Calculated properties

r²SCAN gives Mg₂Be₂As₃ (space group R-3m, #166) an electrical resistivity due to phonon scattering at room temperature in the direction of highest conductivity, calculated with r²SCAN of 42.90 uOhm cm, a ρ_max/ρ_min over crystal directions in r2SCAN of 27.27, a Ziman resistivity ρ_e-ph at T = 77 K (r²SCAN) of 13.51 uOhm cm, a phonon-limited (1/ρ)(dρ/dT) at room temperature of 0.35 % per K, a Drude relaxation time at room temperature (r2SCAN) of 6.1 fs and an unscreened plasma frequency ω_p from the r²SCAN functional of 3.56 eV.
r²SCAN predicts that Ra₂SmBiO₆ (space group Fm-3m, #225) has a bulk modulus B of 123 GPa.